DFT results

Task: estimate the HSE06 result for the O interstitial at the SiO2/Si0.5Ge0.5(001) interface (Si0.5Ge0.5 strained to Si) (Si0.5Ge0.5, 0.8 Å from interface 2, bonding to Si: 2 at charge 0, 2 at charge -2) (remark: one site in one model; a metastable level; the defect moves or rebonds away from this site; its depth differs with its charge; this method missed its lab check).
Answer: ε_vert(-1→-2) − E_VBM(Si0.5Ge0.5) 0.93 eV, Franck-Condon relaxation energy in charge state -2 after the vertical transition from -1 0.23 eV, ε_vert(-2→-1) − E_VBM(Si0.5Ge0.5) 0.45 eV, Franck-Condon relaxation energy in charge state -1 after the vertical transition from -2 0.26 eV and ΔQ (-1/-2) 3.7 amu^½ Å